an isolated neutral Ag–Ag atom pair (lowest electronic state found, relative to the separated-atom limit) was studied in scalar-relativistic PBE0 (remark: not checked against measurements), where its E_int at R = 1.4 Å equals 44.27 eV, its E_int at R = 1.5 Å equals 28.34 eV, its E_int at R = 1.6 Å equals 17.72 eV, its E_int at R = 1.8 Å equals 6.125 eV, its E_int at R = 2 Å equals 1.220 eV and its E_int at R = 2.2 Å equals -0.750 eV.
Within transition-state theory on r2SCAN+rVV10, HfCl4 adsorbed on a full inhibitor layer of (dimethylamino)trimethylsilane (bound by SiMe3(NMe2) → SiC3H9* + C2H6N*; 1.3 per nm²), less one molecule per cell, on clean (001) surface of C54-TiSi2 (1.57 nm² surface unit cell, gas-phase pressure of 10 Pa) (remark: not checked against measurements; the slab has a lower form; with estimated vibrations) is found to have a log10 of the equilibrium fractional coverage by the intact molecule at 250 °C, ignoring reactions of 0.0.
the second intermediate in the aqueous cleavage of the Si-N bond of SiF3-N(SiH3)2 (a cluster model of silicon nitride) by HF with H3O⁺ (3 further explicit waters, etchant at 1 mol/L, its parts already together, associative path; at this point: adduct) was studied in B3LYP-D4/C-PCM, where its length of the Si–N bond to the leaving group equals 1.948 Å.
The reaction GeCl2(g) + Cl* → GeCl3* (insertion in a surface bond) at a surface Si atom on Cl-passivated Si(001)-2×1 (2.36 nm² supercell) was studied in rev-vdW-DF2//r2SCAN+rVV10 (remark: not checked against measurements), where its ΔE_ads of the pre-reaction complex (negative when bound) equals -0.31 eV and its reaction energy ΔE_r with respect to the isolated reactants equals -0.10 eV.
Within HSE06 on r2SCAN+rVV10 geometries, B-doped rocksalt AlN with 16.7% of the cation sites substituted (fully relaxed, single Al40B8N48 SQS) (remark: this method missed its lab check) is found to have a theoretical band gap (counting any defect levels) of 4.56 eV.
Within RPBE//rev-vdW-DF2, atomic Al adsorbed on Al/Ni-terminated NiAl(110) (surface cell area 0.94 nm²) (remark: not checked against measurements; lies above a mixture of thinner and denser layers in rev-vdW-DF2) is found to have an E_form per adsorbate (mean, 4.3 nm⁻², μ_Al = bulk Al) of 0.02 eV, an E_form per adsorbate (mean, 6.4 nm⁻², μ_Al = bulk Al) of -0.07 eV, an E_form per adsorbate (mean, 8.5 nm⁻², μ_Al = bulk Al) of -0.13 eV and an E_form per adsorbate (mean, 10.7 nm⁻², μ_Al = bulk Al) of -0.16 eV.
aqueous [Ru(NH3)2(OH)(H2O)3]²⁺ (octahedral, doublet) was studied in ωB97M-V/SMD//B3LYP-D4 with no outer waters, where its HOMO level equals -9.388 eV, its energy of the lowest unoccupied molecular orbital (which may be diffuse) equals -0.589 eV, its continuum solvation energy equals -926.4 kJ/mol and its dipole moment about the center of mass equals 9.16 D.
antipolar orthorhombic (Pbca) HfO2 with Al on 6.25% of the cation sites and compensating vacancies on 1.56% of the O sites (clamped to the polar phase's (001) plane at -1% biaxial strain, in its own lowest orientation, one quasi-random Hf30Al2O63 cell) was studied in r2SCAN+rVV10, where its ECN(Al) equals 5.7, its mean bond distance of Al to its bonded neighbours equals 1.959 Å, its ECN(Hf) equals 6.7, its mean bond distance of Hf to its bonded neighbours equals 2.121 Å, its ECN(O) equals 3.4 and its mean bond distance of O to its bonded neighbours equals 2.108 Å.
Co4SnSb12 in Im-3 (r2SCAN-relaxed structure) was studied in PBEsol, where its ρλ at constant λ equals 27.1 ×10⁻¹⁶ Ω m².
Within ωB97M-V//r2SCAN+rVV10, SiH2(NHtBu)2 adsorbed on amorphous SiO2 with 4.1 Si-CH3 per nm² (coverage 0.69 per nm², intact) (remark: not checked against measurements; one small patch, and a learned potential made the glass) is found to have a binding energy to the surface (negative if bound) of -0.74 eV.
Within CCSD(T)//ωB97X-D3(BJ), the gas-phase dissociation (CH2SiCl2)2 → C2H4Cl3Si2 (SMILES Cl[Si]1C[Si](Cl)(Cl)C1) + Cl (parent molecule: 1,1,3,3-tetrachloro-1,3-disilacyclobutane) (remark: not checked against measurements) is found to have a bond strength (BDE, 0 K) of 4.73 eV.
Within PBEsol, polar orthorhombic (Pca21) ZrO2 with Sb on 6.25% of the cation sites and compensating vacancies on 1.56% of the O sites (stress-free, one quasi-random Zr30Sb2O63 cell, lowest unconstrained path found for polarization reversal in 32 formula units) (remark: not checked against measurements) is found to have a polarisation switching barrier of 32.8 meV per formula unit.